Q: What does rev-vdW-DF2 give for TiCl2* on Al-terminated Al3Ti(110)?
A: The shortest bond from adsorbate Ti to surface Ti is 2.61 angstrom, the shortest Ti-Al distance (adsorbate Ti, surface Al) is 2.84 angstrom, the shortest Cl-Al distance (adsorbate Cl, surface Al) is 2.51 angstrom and the Ti–Cl bond length in the adsorbate is 2.33 angstrom.

Q: What does rev-vdW-DF2 give for a Ti(C2H5)(CH3)Cl2 adsorbate on γ-phase TiAl(110) with Al termination?
A: The shortest bond from adsorbate Ti to surface Ti is 2.71 angstrom, the shortest Ti-Al distance (adsorbate Ti, surface Al) is 2.72 angstrom, the shortest C-Al distance (adsorbate C, surface Al) is 2.16 angstrom, the shortest Cl-Al distance (adsorbate Cl, surface Al) is 2.35 angstrom, the d_max(Ti-C) within the adsorbate is 2.38 angstrom and the Ti–H bond length in the adsorbate is 2.12 angstrom.